Simulation summary

formula	system	theory	dav(In–N_amine) [angstrom]	mean indium–oxygen distance for inner-sphere water ligands [angstrom]	number of solute–outer water hydrogen bonds with the solute as donor	nHB accepted from outer-shell waters
[In(C6H18N4)(H2O)2]³⁺ in aqueous solution	octahedral, singlet, ligand bound by 4 amine N; ligand, in any protonation state: triethylenetetramine	B3LYP-D4/C-PCM with 12 explicit outer waters	2.288	2.249	9	1